When the complex formed by As incorporated on the Si sublattice and Be incorporated on the Si sublattice (As_Si–Be_Si) in 4H-CSi (in its lowest form at each charge) is calculated with DFT-r2SCAN (remark: not checked against measurements), the defect relaxation volume for q = 0 is 1.4 Å^3, the rate of change of formation energy with (001) in-plane biaxial tensile strain at charge 0 is -22 meV/%, the lowest slope of formation energy vs. tensile strain among defect orientations, uniaxial stress along [100], charge 0 is -30 meV/% and the rate of change of the formation energy with uniaxial-stress tensile strain along [100], q = 0, highest value over orientations is 4 meV/%. When an Ar interstitial (Ar_i) in RhSi in Pnma (most stable site, Ar takes a site of Si and pushes that atom out, Ar next to 4 Rh and 3 Si, host Si displaced off the lattice sites) is calculated with DFT-r2SCAN (remark: rough, from a coarse k-mesh), the defect relaxation volume is 25.3 Å^3. When Hf on Al's site next to Si on Al's site in wurtzite AlN in P63mc (in its lowest form at each charge) is calculated with DD-r²SCAN (remark: not checked against measurements), the defect relaxation volume for q = 0 is 7.8 Å^3, the rate of change of formation energy with (001) in-plane biaxial tensile strain at charge 0 is -146 meV/%, the lowest slope of formation energy vs. tensile strain among defect orientations, uniaxial stress along [100], charge 0 is -79 meV/% and the rate of change of the formation energy with uniaxial-stress tensile strain along [100], q = 0, highest value over orientations is -19 meV/%. We ran DFT-r2SCAN on the complex formed by a substitutional As dopant and a C self-interstitial (As_C–C_i) in cubic diamond (C) (in its lowest form at each charge) (remark: the spin is unsure) and found that its relaxation volume for q = +1, EF at the VBM is 21.6 Å^3, its ΔV_rel (q = +1, EF = EC) is 22.4 Å^3, its lowest (most negative or least positive) strain derivative of the formation energy among defect orientations, (001) biaxial tension, charge state +1, Fermi level at the valence band maximum is -1275 meV/%, its maximum dE_f/dε over defect orientations for biaxial tensile strain in the (001) plane, q = +1, EF at the VBM is -709 meV/%, its minimum ∂E_form/∂ε over orientations, uniaxial tension along [110] with lateral relaxation, charge state +1, Fermi level at Ev is -675 meV/% and its maximum strain derivative of the defect formation energy over orientations, uniaxial tension along [110], charge state +1, Fermi level at the VBM is -325 meV/%. When the complex formed by Mg incorporated on the Al sublattice and Mg incorporated on the Al sublattice (Mg_Al–Mg_Al) in theta-Al2O3 (in its lowest form at each charge) is calculated with HSEsol (remark: the pair may not be bound; not checked against measurements), the relaxation volume for q = -1, EF at the VBM is 11.2 Å^3 and the ΔV_rel (q = -1, EF = EC) is 4.0 Å^3. We ran DFT-r2SCAN on the complex formed by Sr incorporated on the Zr sublattice and an O-site vacancy (Sr_Zr–V_O) in baddeleyite (O2Zr) (in its lowest form at each charge) (remark: not checked against measurements) and found that its defect relaxation volume for q = 0 is 8.0 Å^3, its rate of change of formation energy with (001) in-plane biaxial tensile strain at charge 0 is -138 meV/% and its slope of defect formation energy vs. axial tensile strain, uniaxial stress in the [100] direction, q = 0 is -33 meV/%. When Si on Sb's site next to a vacancy of Sb in zinc-blende GaSb in F-43m (in its lowest form at each charge) is calculated with DFT-HSE06 (remark: not checked against measurements), the relaxation volume for q = +2, EF at the VBM is 15.0 Å^3, the ΔV_rel (q = +2, EF = EC) is 64.1 Å^3, the lowest (most negative or least positive) strain derivative of the formation energy among defect orientations, (001) biaxial tension, charge state +2, Fermi level at the valence band maximum is -62 meV/%, the maximum dE_f/dε over defect orientations for biaxial tensile strain in the (001) plane, q = +2, EF at the VBM is -56 meV/%, the minimum ∂E_form/∂ε over orientations, uniaxial tension along [110] with lateral relaxation, charge state +2, Fermi level at Ev is -34 meV/% and the maximum strain derivative of the defect formation energy over orientations, uniaxial tension along [110], charge state +2, Fermi level at the VBM is -27 meV/%. When the complex formed by Y incorporated on the Hf sublattice and a H interstitial (Y_Hf–H_i) in HfO2 in Pca2_1 (in its lowest form at each charge) is calculated with DFT-HSE06 (remark: not checked against measurements), the relaxation volume for q = +1, EF at the VBM is 8.8 Å^3 and the ΔV_rel (q = +1, EF = EC) is 10.2 Å^3.